Simulation summary

[PET-OMat-S (machine-learned potential)] hexagonal Laves phase YRu₂ (10-10) surface, 9.0 Å thick film: surface energy = 1.64 J m-2